DFT results

Within r²SCAN+rVV10, PbScPBr2 [P-6m2] (at 3 gigapascals) is found to have a lowest optical phonon frequency at Γ (imaginary shown as negative) of -132.0 cm^-1. Within GFN1-xTB (tight binding), NbS2 [P63/mmc] is found to have a lowest optical phonon frequency at Γ (imaginary shown as negative) of -30.33 cm^-1. Within DFT (PBE), wurtzite ZnO [P63mc] is found to have a lowest optical phonon frequency at Γ (imaginary shown as negative) of 108.0 cm^-1. ordered BaHf0.5Zr0.5O3 [Fm-3m] (at the lattice parameters of Ba2ZrTiO6) was studied in SevenNet-0 (machine-learned potential), where its lowest optical phonon frequency at Γ (imaginary shown as negative) equals -48.04 cm^-1. cadmoselite (cadmium selenide) was studied in SevenNet-l3i5 (machine-learned potential), where its lowest optical phonon frequency at Γ (imaginary shown as negative) equals 33.80 cm^-1. ilmenite-type lithium niobate ((0001) biaxial strain, ε = +1.2%) was studied in PET-OMat-S (machine-learned potential), where its lowest optical phonon frequency at Γ (imaginary shown as negative) equals 151.0 cm^-1. ordered Mg0.5Cd0.5Ga2O4 [F-43m] was studied in DFT (PBE), where its lowest optical phonon frequency at Γ (imaginary shown as negative) equals 125.5 cm^-1, its relative permittivity εr (electronic contribution, averaged over directions) equals 4.135, its n_avg (long-wavelength limit, mean over directions) equals 2.034 and its optical anisotropy Δn (ne − no) equals 0.000. Within MACE-MPA-0 (machine-learned potential), TaYCaBaO6 [F-43m] is found to have a lowest optical phonon frequency at Γ (imaginary shown as negative) of -188.2 cm^-1. Within DFT (PBE), copper dialuminide [Fm-3m] (at the lattice parameters of PtAl2) is found to have a lowest optical phonon frequency at Γ (imaginary shown as negative) of 217.8 cm^-1. Within rigid-ion Morse (force field), calcium stannate [Pm-3m] (at the lattice parameters of CaTiO3) is found to have a lowest optical phonon frequency at Γ (imaginary shown as negative) of 121.3 cm^-1. silver indium bismuth antimonide (Ag3In3BiSb) [Pm] was studied in PET-MAD-S 1.6 (machine-learned potential), where its lowest optical phonon frequency at Γ (imaginary shown as negative) equals 30.55 cm^-1. Within DFT (PBEsol), ordered Zr0.5Hf0.5N [P4/mmm] is found to have a lowest optical phonon frequency at Γ (imaginary shown as negative) of 176.4 cm^-1. ordered PbS0.25Se0.25Te0.5 [Pmm2] was studied in PET-MAD-S 1.6 (machine-learned potential), where its lowest optical phonon frequency at Γ (imaginary shown as negative) equals -84.93 cm^-1. Within MACE-MPA-0 (machine-learned potential), SrInSn [Pnma] is found to have a lowest optical phonon frequency at Γ (imaginary shown as negative) of 40.65 cm^-1. ordered Sn0.5Ge0.5S1.5Se0.5 [P1] was studied in SevenNet-l3i5 (machine-learned potential), where its lowest optical phonon frequency at Γ (imaginary shown as negative) equals 57.06 cm^-1. A 2D sheet of tungsten disulfide (+1.5% in-plane biaxial strain) was studied in SCAN, where its lowest optical phonon frequency at Γ (imaginary shown as negative) equals 300.3 cm^-1.